Calculated properties

compound & space group & case & theory & calculated smallest direct gap [eV] \\
\hline
monoclinic TiPt2S5Se & Cm & +1.5% uniaxial strain along [100], other dimensions held & HSE06+D3(BJ) & 1.431 \\